With HSE06 (relaxed in HSE06), we obtain for hydrogen interstitial defect in a-In-Ti-O, In/Ti = 5/1 (155-atom sample no. 3, Fermi level at the conduction band minimum, against ½H2) (remark: a learned potential made the glass; not checked against measurements) a formation energy at the most stable site (charge +1) of -1.03 eV, a formation energy at the most stable site (charge -1, counting only the hydride at -1) of 0.75 eV and a formation energy at the most stable site (charge -1, as a hydroxyl beside two trapped electrons) of -0.08 eV. With ωB97M-V/SMD//B3LYP-D4, we obtain for the first transition state in the aqueous oxidation of the Si-Si bond of Si(OH)3-SiH2OH (a cluster model of silicon) by H2O2 (3 further explicit waters, etchant at 1 mol/L, multistep oxidation; at this point: Si-O forms and 2 H transfers) a Si-Si Wiberg bond order (bond to the leaving group) of 0.83, an intrinsic atomic orbital charge on the central Si of 1.48 e, an intrinsic atomic orbital charge on the leaving Si of 0.74 e and a Si-O Wiberg bond order (forming bond) of 0.38. Calculations on the reaction HCOOH* → COOH* + H* on Ir(111) precovered with 1.2 (EtCp) per nm² (1.61 nm² cell) with RPBE//rev-vdW-DF2 (remark: not checked against measurements) yield a reaction energy (each species adsorbed separately) of -0.52 eV. With PBE0-D3(BJ)/SMD//B3LYP-D4, we obtain for the aqueous oxidation of the Si-B bond of SiH2(OH)-BH3⁻ (a cluster model of boron-doped silicon) by H2O2 with NH3 (3 further explicit waters, etchant at 1 mol/L, its parts already together, one-step oxidation) (remark: this method missed its lab check; the change with temperature is unreliable) a log10 of the Eyring rate per bond in s⁻¹ (80 °C, 1 mol/L of preassociated etchant) of -3.4. With hybrid DFT (HSE06), we obtain for the Nb-S pair (Nb_Hf–S_O) in monoclinic hafnium oxide (space group P21/c, No. 14) (in its lowest form at each charge) (remark: the supercell may bias an open shell's anisotropy; not checked against measurements) a slope of the formation energy with tensile biaxial strain in the (001) plane (charge -1, Fermi level at the valence band top) of -311 meV/% and a slope of the formation energy with tensile strain under uniaxial stress along [100] (charge -1, Fermi level at the valence band top) of -65 meV/%. Calculations on the reaction C2H5* + H* → C2H6(g) (recombinative desorption) at two top atoms that face each other across a trough (In-C2H5 and As-H) on otherwise uncovered (110) surface of InAs (1.57 nm² cell) with HSE06-D3(BJ)//r2SCAN+rVV10 (remark: r2SCAN+rVV10 missed its lab check on barriers) yield an activation barrier of 0.92 eV and a reverse barrier (from the adsorbed products) of 2.01 eV. With r2SCAN on r2SCAN+rVV10 geometries, we obtain for a Ru atom (bonded to 4 O) of intact adsorbed RuO4 on Si0.5Ge0.5(100) slab with one Si-bound OH and one Ge-bound H per dimer, alternating between the two sides of the row (coverage 0.82 per nm²) (remark: one random arrangement of the alloy; at best metastable, as a reacted form is lower; a bond of the surface opens) a Bader charge of Ru (ground state) of 1.85 e. With PBEsol on r2SCAN geometries, we obtain for substitutional Be on the Si site in Ti3SiC2 (titanium silicon carbide) (space group P63/mmc, No. 194) (remark: not checked against measurements) a solution energy (against bulk Be and bulk Si) of 1.49 eV. Calculations on the Y-vacancy pair (Y_Al–V_Al) in sapphire (alumina) (charge -3) with DFT (r2SCAN) (remark: such values missed their lab check) yield an initial-state O 1s binding-energy shift from the perfect crystal (one atom 3.0 Å from the defect's centre) of -2.56 eV, an initial-state O 1s binding-energy shift from the perfect crystal (one atom 3.1 Å from the defect's centre) of -1.74 eV, an initial-state O 1s binding-energy shift from the perfect crystal (one atom 3.5 Å from the defect's centre) of -2.31 eV, an initial-state O 1s binding-energy shift from the perfect crystal (one atom 4.0 Å from the defect's centre) of -1.19 eV, an initial-state O 1s binding-energy shift from the perfect crystal (one atom 4.1 Å from the defect's centre) of -2.15 eV and an initial-state O 1s binding-energy shift from the perfect crystal (one atom 4.3 Å from the defect's centre) of -2.14 eV. With LAK ΔSCF on r2SCAN geometries, we obtain for a Zn atom (neighbours O at 1.87, 1.89 and 2.01 Å; nearest metal Zn at 3.18 Å; 2.47 Å from the defect) at an O vacancy (charge +2; the missing O was bonded to 1 In, 1 Ga and 2 Zn; nearest metals Ga at 2.3 Å, Zn at 2.3 Å, Zn at 2.5 Å, In at 2.6 Å and Zn at 3.1 Å) in amorphous In-Ga-Zn-O (In:Ga:Zn = 3:2:1) (remark: not checked against measurements; a learned potential made the glass; without the cell's charged background, about 0.2 eV higher per unit of positive charge) a core-level Zn 2p binding-energy shift (relative to its element's mean in the defect-free film) of 0.80 eV. Calculations on interstitial O at the Σ5 (310)[001] symmetric tilt grain boundary in rock-salt TiN (one solute atom per 0.57 nm²) with RPBE (remark: not checked against measurements) yield a segregation energy from an interstitial site in bulk TiN (negative if bound) (most stable site) of -4.42 eV. Calculations on Y-Mo co-doped Pbcn HfO2 (6.25 cat.% Y, 3.12 cat.% Mo) (stress-free, one quasi-random Hf29Y2MoO64 cell) with r2SCAN+rVV10 yield a mean Bader charge of Y of 2.26 e, a mean Bader charge of Hf of 2.73 e, a mean Bader charge of Mo of 2.90 e and a mean Bader charge of O of -1.35 e. With r2SCAN on HSE06 geometries, we obtain for the Al-W pair (Al_Zr–W_Hf) in ordered Hf0.5Zr0.5O2 (space group Pc, No. 7) (polar orthorhombic phase, Hf and Zr in alternate (001) planes, charge -1, spin 1, about C1 symmetry, nucleus: O with 1 W at 2.10 Å, 2 Zr at 2.15 to 2.27 Å and 1 Hf at 2.25 Å, 2.1 Å from the atom with the most spin) a net spin on the atom (in its Voronoi cell) of 0.062 electrons. With PBEsol + transition-state theory with r2SCAN vibrations, we obtain for a vacant Pd site at the Si-terminated (100) facet of PdSi (structure type MnP) (ideal cut) (remark: the same calculation in r2SCAN missed its lab check on pure metals' adatoms; its lowest form is Si vacancy plus Si on Pd's site; another, rearranged cut of this plane is lower; this ideal face wouldn't be stable in equilibrium) a log10 of the defect's own diffusion coefficient in cm²/s at 300 °C (along [010]) of -11.6. Calculations on Zn diffusion via vacancies in NbC (niobium carbide) (space group Fm-3m, No. 225) (on C's site, paired with a vacancy of C) with PBEsol on r2SCAN geometries (remark: the same calculation in r2SCAN missed its lab check; the ideal crystal is unstable in this method) yield an activation energy of diffusion at a fixed vacancy concentration of 2.75 eV. With HSE06 ΔSCF, we obtain for an O atom (bonded to 2 Si at 1.63 to 1.64 Å with an angle of 140°; 4.7 Å from the defect's centre; 5.3 Å into the amorphous SiO2 from the interface) at an O vacancy (charge 0; 4.3 Å into the amorphous SiO2 from the interface) in a stack of GaN(1-100) with an overlayer of SiO2 (remark: atoms' shifts narrowly missed their lab check; one small model of the interface) a core-level O 1s binding-energy shift (relative to the mean line inside the amorphous SiO2 without the defect) of -0.12 eV. With a mean-field microkinetic model on rev-vdW-DF2 (worse than guessing on published processes), we obtain for thermal ALD of Mo on Mo(111) using MoOCl4 and N2H4 (doses: 10 Pa for 2 s then 100 Pa for 10 s, with 5 s purges) (remark: this model missed its lab check; saturation is unsure, as dense layers rebuild the surface; etching; that may be false, as this functional puts deposition too far uphill) a net Mo growth per cycle (300 °C) of -0.99 atoms/nm² and a net Mo growth per cycle (400 °C) of -8.6 atoms/nm². Calculations on Ta on Zr's site in amorphous Cu50Zr50 (mean over sites) with RPBE on r2SCAN geometries (remark: not checked against measurements; a learned potential made the glass; only 1 site gave a value; sites were chosen for an easy hop of the host's atom) yield a binding energy to a neighbouring Zr vacancy (positive if they attract) of -0.38 eV and a barrier to hop into a neighbouring Zr vacancy of 0.61 eV. Calculations on a Ga atom (bonded to 4 O; 2.96 Å from the defect) at interstitial H (charge +1; as a hydroxyl; nearest metals Ga at 2.4 Å, Ga at 2.5 Å, Ga at 2.7 Å, Ga at 3.0 Å and Ga at 3.5 Å) in glassy Ga2O3 with DFT (r2SCAN) (remark: not checked against measurements; a learned potential made the glass; includes a lasting rearrangement of the glass; without the cell's charged background, about 0.2 eV higher per unit of positive charge; with the core hole its sign may differ) yield an initial-state Ga 1s binding-energy shift (relative to its element's mean in the defect-free film) of 0.10 eV and an initial-state Ga 1s binding-energy shift (relative to the same atom without the defect) of -0.10 eV. Calculations on the reaction Ru(C2H5)Cp(CO)2* → Ru(CH3CH)Cp(CO)2* + H* on Ru(10-15) precovered with 8.9 O per nm² (1.69 nm² cell) with harmonic transition-state theory on optB88-vdW//rev-vdW-DF2 (remark: the same calculation in rev-vdW-DF2 missed its lab check on clean surfaces' barriers; the layer has a lower arrangement that the search missed; the layer rearranges into a higher form than its reference, and a lower one may exist; the search may have missed a lower arrangement of the layer; any barrier to entering the layer is left out; may be too fast, as any rise to the separated fragments isn't counted) yield a log10 of the reaction probability per collision from the gas (300 °C, if the layer doesn't block it) of 0.0. Calculations on zb-GaN:Be,Si with Be on 8.33% and Si on 8.33% of cation sites (stress-free, one quasi-random Ga40Be4Si4N48 cell) with DFT (LDA) (remark: not checked against measurements) yield an energy relative to the wurtzite phase of -12.0 meV per formula unit. Calculations on *HfBr2 + *H → *HfBr + *HBr over Si-terminated HfSi(210) (cell axes b < c < a) with harmonic transition-state theory on rev-vdW-DF2 (remark: this method missed its lab check on barriers; the saddle is mainly another motion than the bond's breaking) yield a log10 of the forward rate constant in s⁻¹ (200 °C, per site at unit coverages) of -14.5, a log10 of the forward rate constant in s⁻¹ (300 °C, per site at unit coverages) of -9.5, a log10 of the forward rate constant in s⁻¹ (400 °C, per site at unit coverages) of -6.0 and a log10 of the backward rate constant in s⁻¹ (300 °C, per site at unit coverages) of 11.7. Calculations on the reaction SiHMe3 → SiMe3* + H* (dissociative adsorption) on bare Ta(110) (1.23 nm² cell) with RPBE//r2SCAN+rVV10 (remark: not checked against measurements) yield a reaction energy (from the separated reactants to the product) of -0.90 eV and a reaction energy (from the separated reactants to the product, at the best site found) of -0.98 eV. Calculations on the aqueous oxidation of the Ge-Si bond of GeH2-Si on an edge of a ten-atom cage cut from silicon and capped with H, as on a (100) face, with Si elsewhere (a cluster model of SiGe) by peracetic acid (3 further explicit waters, etchant at 1 mol/L, multistep oxidation) with ωB97M-V/C-PCM//B3LYP-D4 (remark: this method missed its lab check) yield a Gibbs energy of the reactant complex relative to the separated reactants (25 °C) of 36.2 kJ/mol, a Gibbs energy of the first transition state relative to the separated reactants (Si-O forms, 25 °C) of 114.7 kJ/mol, a Gibbs energy of the intermediate relative to the separated reactants (with the bond whole, 25 °C) of 112.3 kJ/mol, a Gibbs energy of the second transition state relative to the separated reactants (Ge-O forms, Ge-Si breaks, O-O breaks and H transfer, 25 °C) of 126.1 kJ/mol and a Gibbs energy of the product complex relative to the separated reactants (25 °C) of -365.3 kJ/mol.